Simulation summary

LC-ωPBE gives chalcopyrite lithium indium ditelluride (r2SCAN+rVV10 optimized structure) a computed minimum direct band gap of 6.73 eV. As measured, it has a band gap of 1.5 eV (tetragonal, direct). LC-ωPBE predicts that Sr2SnS3F2 (Pnma) (on the r2SCAN structure) has a computed minimum direct band gap of 8.30 eV. r²SCANh predicts that FeOCl (Pmmn) has a computed minimum direct band gap of 2.79 eV. r²SCAN0 gives Cr23C6 (Fm-3m) a computed minimum direct band gap of 0.57 eV.